gaseous [(InI3)2]⁺ (doublet, rearranged, cation of: indium triiodide dimer) was studied in ωB97X-D3(BJ), where its Hirshfeld partial charge on each indium atom equals 0.35 e, its minimum Hirshfeld atomic charge q(I) equals -0.04 e, its max. Hirshfeld charge on one I atom equals 0.12 e, its Hirshfeld spin on each In equals 0.01, its minimum I atomic spin population (Hirshfeld) equals 0.00 and its highest Hirshfeld atomic spin density on any I atom equals 0.48.
Within ωB97X-D3(BJ), gaseous [InF3]2 (name: indium trifluoride dimer) is found to have a Hirshfeld partial charge on each indium atom of 0.90 e, a minimum Hirshfeld atomic charge q(F) of -0.32 e and a max. Hirshfeld charge on one F atom of -0.25 e.